Simulation summary

DFT-r2SCAN gives Zr5In7Ga5Sn3 in Cccm a ΔEf of -0.38 eV atom⁻¹.
r2SCAN+rVV10 gives SrCO3·H2O in Cmcm a density of 2.94 g/cm^3 and an atomization energy per atom of 5.10 eV atom⁻¹.
DFT-r2SCAN predicts that Li3Fe4Ir8Si in Pm-3m has a maximum atomic magnetic moment μ_max of 3.30 μ_B, a saturation magnetisation μ_0M_s of 0.91 T, a spin polarization ratio at the Fermi energy (absolute value) of 63 % and an energy change from FM to the most stable non-FM ordering of 14 meV per magnetic atom.
DFT-r2SCAN predicts that Y2ThIr9 in No. 166 has a density of 16.68 g/cm^3, an energy relative to competing phases of -14 meV/atom, an atomization energy per atom of 7.22 eV atom⁻¹ and a total density of states (TDOS) at EF of 0.93 per eV per atom.
DFT-r2SCAN predicts that the (111) facet of CaBe2Ge2-type TbIr2Si2 has an electron work function of 4.47 eV.
DFT-r2SCAN gives the (101) facet of Tl2HfO3 in No. 62 a γ_surf of 0.21 J m-2.
DFT-r2SCAN predicts that Ni2Pd4Cu3In3 in No. 139 has a net magnetization of 0.00 μB/atom.
DFT-r2SCAN predicts that FePt2Zn in No. 123 has a maximum atomic magnetic moment μ_max of 3.35 μ_B, a saturation magnetisation μ_0M_s of 0.77 T, a spin polarization ratio at the Fermi energy (absolute value) of 39 % and an energy change from FM to the most stable non-FM ordering of 45 meV per magnetic atom.
r2SCANh predicts that Ag7CuP8N16 in P-4 has a ΔEf of -0.19 eV atom⁻¹.
DFT-r2SCAN gives Li31MnPO7Cl16 in No. 99 a density of 2.05 g/cm^3, an energy relative to competing phases of 96 meV/atom and an atomization energy per atom of 3.59 eV atom⁻¹.
r2SCAN+rVV10 predicts that Bi4Sb3Br21 in No. 146 has a cell volume per atom of 33.5 Å3/atom.
DFT-r2SCAN gives Nb10ZnAl4 in No. 136 a cell volume per atom of 16.9 Å3/atom.
DFT-HSE06 predicts that Na3InO3 in P-1 has a ΔEf of -1.39 eV atom⁻¹.
DFT-r2SCAN gives Sc3ZrN in No. 221 a cell volume per atom of 19.1 Å3/atom.
DFT-r2SCAN predicts that ScHf3Pt4Ge4 in P-43m has a density of 11.82 g/cm^3, an energy relative to competing phases of 31 meV/atom, an atomization energy per atom of 6.17 eV atom⁻¹ and a total density of states (TDOS) at EF of 0.40 per eV per atom.
DFT-r2SCAN gives Sc7O6N2 in No. 2 a net magnetization of 0.00 μB/atom.
DFT-r2SCAN predicts that BaSiO3 (barium metasilicate) in No. 19 has a B0 of 61 GPa.
DFT-r2SCAN gives the (03-32) facet of Nb3GaSi5 in No. 152 an electron work function of 4.40 eV.
r2SCANh gives Lu14AgBi16InO48 in No. 1 a net magnetization of 0.00 μB/atom.
r2SCAN+rVV10 predicts that K3Ba2La3Pt4Zn4C12 in No. 164 has a density of 5.78 g/cm^3 and an energy relative to competing phases of 23 meV/atom.
band alignment (HSE06, as a correction to r2SCAN+rVV10) predicts that the (100) surface of Cs3K(TeO3)2 in P-1 (remark: about 0.7 eV more on a face of like energy) has a HSE06 conduction band offset at the most stable surface relative to Si of 3.60 eV.
DFT-r2SCAN predicts that a neutral S vacancy defect in Sr9Ge2S8 in No. 3 (sulfur-rich environment) has a formation energy E_f of 5.03 eV.
DFT-r2SCAN predicts that Ti2O (dititanium oxide) in No. 136 has a cell volume per atom of 12.2 Å3/atom.
r2SCAN+rVV10 gives the (12-32) facet of TlSbF6 (thallium hexafluoroantimonate) in No. 148 a γ_surf of 0.26 J m-2.
r2SCAN+rVV10 gives the (001) facet of CdZn3P8 in No. 5 a semilocal ionization energy of 4.62 eV and a CBM depth below vacuum (semi-local functional) of 3.17 eV.
r2SCAN+rVV10 predicts that RaBa(O2)2 in No. 129 has a density of 6.90 g/cm^3, an energy relative to competing phases of 7 meV/atom and an atomization energy per atom of 4.62 eV atom⁻¹.
DFT-r2SCAN gives the (11-20) facet of Mg9Ge2S8 in No. 160 a γ_surf of 0.69 J m-2.
r2SCAN+rVV10 gives CsRbAgNbS4 in No. 15 a density of 3.75 g/cm^3, an energy relative to competing phases of 0 meV/atom and an atomization energy per atom of 4.18 eV atom⁻¹.
DFT-r2SCAN predicts that V3Ru2Au2 in No. 139 has a cell volume per atom of 14.8 Å3/atom.
DFT-r2SCAN predicts that Y2CdS4 thiospinel has a shear modulus G of 24 GPa and a Young's modulus of 65 GPa.
DFT-r2SCAN gives the (100) surface of Mn23B2C4 in Imm2 a γ_surf of 1.81 J m-2.
DFT-r2SCAN predicts that interstitial H in NaTi2N3 in No. 164 (remark: may include the filling of a band) has an E_bind (single H interstitial) of -0.81 eV.